First-principles data

Task: estimate the r2SCAN on HSE06 geometries result for Ga on Si's site next to Si on C's site in 4H-SiC (space group P63mc) (4H polytype, charge 0, spin 1/2, on the hexagonal site of Si and the quasi-cubic site of C, about Cs symmetry, nucleus: C with 4 Si at 1.87 to 1.89 Å, 3.1 Å from the atom with the most spin) (remark: in a test radical the isotropic part was over 25% off the all-electron value).
Answer: isotropic HFCC for ¹³C 9.97 MHz and anisotropic ¹³C HFC A$_{aniso}$ (A∥ = A$_{iso}$ + 2A_aniso) 3.01 MHz

Task: estimate the DD-PBE0 on HSE06 geometries result for Sn on C's site next to a vacancy of C in C (space group Fd-3m) (charge -1, spin 1/2, about C2h symmetry, nucleus: C with 4 C at 1.51 to 1.55 Å, 1.51 Å from the atom with the most spin, mean of 4 alike).
Answer: isotropic HFCC for ¹³C -6.88 MHz, anisotropic ¹³C HFC A$_{aniso}$ (A∥ = A$_{iso}$ + 2A_aniso) 0.51 MHz and net unpaired spin inside the atomic Voronoi polyhedron -0.001 electrons